crystal; space group; system; experimental value; theory; remark; result
trigonal TiAs2O6F2; P-3; -; -; G0W0+BSE; -; "E_b (lowest direct exciton) 1.437 eV; energy of the first bright exciton 5.288 eV; index of refraction at 589 nm (excitons included) 1.819"
rhombohedral silica (SiO2); R32; under 5 GPa; "SiO2 (cristobalite) at ambient pressure: refractive index = 1.487 (at 589 nm); SiO2 (α-quartz, P3121) at ambient pressure: exciton binding energy = 0.6 eV (single crystal, approximate, absorption edge minus first exciton peak)"; HSE06+BSE; -; "E_b (lowest direct exciton) 1.318 eV; index of refraction at 589 nm (excitons included) 1.530"
orthorhombic yttrium fluorosulfide (YSF); Pnma; under biaxial strain of -3% in the (001) plane; -; HSE06+BSE; -; "E_b (lowest direct exciton) 0.706 eV; energy of the first bright exciton 3.775 eV; index of refraction at 589 nm (excitons included) 2.361"
monoclinic BaHfAs2O8; C2/m; under 16 GPa; -; HSE06+BSE; -; "E_b (lowest direct exciton) 0.742 eV; energy of the first bright exciton 4.972 eV; index of refraction at 589 nm (excitons included) 1.968"
monoclinic Rb2H2S; C2/c; -; -; G0W0+BSE; -; "E_b (lowest direct exciton) 0.906 eV; energy of the first bright exciton 4.729 eV; index of refraction at 589 nm (excitons included) 1.902"
rock-salt strontium selenide; Fm-3m; -; refractive index = 2.252 (at 540 nm); HSE06+BSE; -; "E_b (lowest direct exciton) 0.305 eV; energy of the first bright exciton 3.408 eV; index of refraction at 589 nm (excitons included) 2.496"
monoclinic Ca2LaTaO6; C2/m; [100], [010] shear strain component = +3.38%; -; HSE06+BSE; doubtful; "E_b (lowest direct exciton) 0.590 eV; index of refraction at 589 nm (excitons included) 2.173"
GeTiO4; Cc; +2% biaxial strain in the (100) plane; -; G0W0+BSE; doubtful: the cells may differ in a second way, such as a distortion that only some of them made, so their differences needn't come from the stated change; "E_b (lowest direct exciton) 2.037 eV; energy of the first bright exciton 5.222 eV"